DFT results

bismuth tin arsenide (Bi2Sn3As6) (R3m, no. 160) | MGGAC | average DOS within approximately ±0.4 eV of the Fermi level 0.230 states/eV per atom
W3C (Pnma), on the lattice of Cr3C | DFT (PBEsol) | average DOS within approximately ±0.4 eV of the Fermi level 0.380 states/eV per atom | G_Hill 343.8 GPa | Young's modulus E in the Hill approximation 930.0 GPa | Poisson's ratio (Hill) 0.353 | speed of sound (longitudinal, polycrystalline) 7.802 km/s | transverse sound velocity v_t of the polycrystalline aggregate 3.722 km/s